## monoclinic TiVO4 in P21/c, -0.8% uniaxial strain along [100]
GGA-PBE results
unit-cell parameter a: 5.413 Å
b-axis length: 4.637 Å
cell length c: 5.441 Å
density: 4.370 g/cc
average nearest-neighbor distance: 1.924 Å
distance from oxygen to the closest atom in its first coordination shell: 1.912 Å

## monoclinic ordered Al0.5Ga0.5VSe4 in C2, +1.5% biaxial strain in the (001) plane
GGA-PBEsol results
unit-cell parameter a: 7.825 Å
b-axis length: 10.31 Å
cell length c: 7.638 Å
density: 4.477 g/cc
average nearest-neighbor distance: 2.302 Å
distance from selenium to the closest atom in its first coordination shell: 2.278 Å

## rhombohedral HfSnS4 in R-3m
GGA-PBE results
unit-cell parameter a: 4.457 Å
cell length c: 23.34 Å
density: 5.278 g/cc
average nearest-neighbor distance: 2.665 Å
d_min(Sn–any atom): 2.867 Å

## In2Ga2PAs3 in R3m
GGA-PBEsol results
unit-cell parameter a: 4.117 Å
cell length c: 40.47 Å
density: 5.240 g/cc
average nearest-neighbor distance: 2.488 Å

## rhombohedral ZrV4Ni5Sn5 in R3m
GGA-PBE results
unit-cell parameter a: 4.194 Å
cell length c: 51.20 Å

## orthorhombic ordered Sc2Hf0.5Zr0.5O5 in Amm2, -1.5% biaxial strain in the (001) plane
GGA-PBEsol results
unit-cell parameter a: 10.30 Å
b-axis length: 3.862 Å
cell length c: 10.53 Å
density: 4.832 g/cc
average nearest-neighbor distance: 2.029 Å
distance from scandium to the closest atom in its first coordination shell: 2.014 Å

## monoclinic CdCoCl4 in C2/m, +1.2% biaxial strain in the (100) plane
rev-vdW-DF2 results
unit-cell parameter a: 11.48 Å
b-axis length: 3.704 Å
cell length c: 6.559 Å
density: 3.804 g/cc
average nearest-neighbor distance: 2.485 Å
distance from cobalt to the closest atom in its first coordination shell: 2.447 Å

## monoclinic PtNi4Zn5 in C2/m
GGA-PBEsol results
unit-cell parameter a: 7.660 Å
b-axis length: 3.805 Å
cell length c: 8.332 Å
density: 10.41 g/cc
average nearest-neighbor distance: 2.476 Å
conventional-cell β: 96.22 deg